First-principles data

formula, space group, case, functional, remark, result
cubic hafnium vanadate, No. 205, molybdenum at the vanadium position, r2SCAN with HSE06 band edges, further charges may be stable, trap level Et − Ev (+/0) 3.41 eV; trap depth Ec − Et (+/0) 0.73 eV
BaAg2SnSeS3, No. 1, "nitrogen at the sulfur position, site 1a at 0.17 0.06 0.51", HSE, -, trap level Et − Ev (0/-) 0.04 eV; trap depth Ec − Et (0/-) 1.17 eV
ScSbSe3, No. 11, "fluorine at the selenium position, site 2e at 0.09 0.25 0.83, in the growth that favours it most", r2SCAN+rVV10 with HSE06 band edges, -, defect formation energy at mid-gap 1.28 eV
Sc9Ga3O2(10-10) surface, No. 164, "terminated by half a plane of Sc, with ScGaO, 2 Sc and ScGa beneath", r²SCAN, -, γ_surf 1.39 J/m^2
m-hafnium(IV) oxide, -, defect pair of interstitial fluorine and barium at the hafnium position, PBE0, Ba_Hf–F_i can rearrange into a lower defect; F_i can rearrange into a lower defect, pairing energy for (Ba(Hf)-F(i))′′′ from Ba(Hf)′′ + F(i)′ (positive = bound) 0.54 eV
Ba2Sr3As4, No. 14, "interstitial hydrogen, in the growth that favours it most", r2SCAN+rVV10 with HSE06 band edges, further charges may be stable, defect formation energy at mid-gap 0.74 eV
ScRh3Ga2(0001) surface, No. 164, "terminated by half a plane of Sc, with Rh beneath", r²SCAN, -, displacement of surface scandium atoms away from the middle of the slab -0.18 angstrom
MoO3, Pna21, "S on O's site, site 4a at 0.2 0.29 0.46", HSE, -, trap level Et − Ev (4+/3+) 2.50 eV; trap depth Ec − Et (4+/3+) 0.58 eV; trap level Et − Ev (+/0) 2.51 eV; trap depth Ec − Et (+/0) 0.56 eV
epsilon-hafnium(II) hydride, -, dilute yttrium at the hafnium position, r²SCAN, -, enthalpy of dissolution per solute atom at saturation 0.37 eV; volume change 7.1 Å³ per solute atom
CuAl, C2/m, "(100) surface, ending in Al over Cu", r²SCAN, -, workfunction 4.41 eV
MoCoP, Pnma, "(210) surface, ending in P over Mo", r²SCAN, -, "Co magnetic moment (topmost sites, within atomic spheres) 0.89 μB"
CsLiBaP2O7(001) surface, No. 14, "Cs-terminated, with O beneath, from the bulk band edges", HSE, -, electron affinity (EA) -0.36 eV
wurtzite beryllium monoxide, -, "vacancy-assisted diffusion of substitutional nitrogen on oxygen sites, q = -1", RPA+ on HSE06's orbitals, At the highest saddle the closed shell isn't the lowest electronic state; this method missed its lab check, barrier height for (0 0 1) in-plane migration 5.39 eV
K2Y4Cu4Se9(20-1) surface, No. 12, "K-terminated, with half a plane of Se, Se, Cu and YCu beneath", r²SCAN, -, displacement of surface potassium atoms away from the middle of the slab -0.50 angstrom
MgBeS2(110) surface, No. 122, "S-terminated, with MgBe beneath", r²SCAN, -, half the trace of the surface stress tensor (tensile positive) 0.3 N/m
ordered SrZr0.75Ti0.25O3, No. 2, "terbium at the strontium position, site 2i at 0.5 0.98 0.74, in the growth that favours it most", r2SCAN with HSE06 band edges, further charges may be stable, formation energy in the +1 charge state with the Fermi level at the valence band maximum -3.67 eV
Cd3BeTe4, P-43m, "Te on Cd's site, in the growth that favours it most", r2SCAN+rVV10 with HSE06 band edges, further charges may be stable, defect formation energy at mid-gap 1.42 eV
Ra2In2O5, No. 46, interstitial hydrogen, HSE, -, trap level Et − Ev (+/0) 1.87 eV; trap depth Ec − Et (+/0) 0.01 eV
Ba2Si3O8 (dibarium trisilicate), No. 4, "aluminum at the silicon position, site 2a at 0.47 0.53 0.81", HSE, -, trap level Et − Ev (0/-) 1.20 eV; trap depth Ec − Et (0/-) 5.09 eV
NiPdAs(0001) surface, No. 189, "Pd3As-terminated, with Ni3As2 beneath", r²SCAN, -, workfunction 4.59 eV
LaB2C2, P4/mbm, dilute Ag solute, r²SCAN, it replaces La; with a chemical potential of -1.74 eV for the replaced atom, enthalpy of solution from the pure element 2.74 eV
W3Al8(31-2) surface, No. 12, "W3Al8-terminated, with W3Al8 beneath", r²SCAN, -, half the trace of the surface stress tensor (tensile positive) 3.8 N/m
Nb1.167V3.833Se4, No. 87, random solid solution, r²SCAN, -, site-averaged size of the atomic-sphere spin moment on vanadium 1.70 μB; site-averaged size of the atomic-sphere spin moment on niobium 0.31 μB
ordered Hg0.5Zn0.5Te(100) surface, No. 115, "ZnTe-terminated, with HgTe beneath, from the bulk band edges", HSE, -, electron affinity (EA) 4.33 eV